Simulation summary

formula & space group & system & theory & remark & energy of substitution [eV] \\
\hline
ilmenite-type ZnSnO3 & R-3 & Ga substituting for Zn, 1 in 8 & MACE-MPA-0 (machine-learned potential) & - & -0.52 \\
4H-CSi & No. 186 & In substituting for Si (In$_\text{Si}$) (site 2 of 2), 1-in-16 replacement & LDA & doubtful: it includes the strain energy of another functional's geometry & 4.47 \\
PtSeTe & No. 156 & Sb substituting for Te (Sb$_\text{Te}$), 1-in-9 replacement & PBEsol & - & -0.13 \\
AlGa$_{3}$InSb$_{5}$ & No. 8 & Te substituting for Sb (Te$_\text{Sb}$) (next to 1 Ga and 3 In), 1-in-15 replacement & PBE & doubtful & -0.16 \\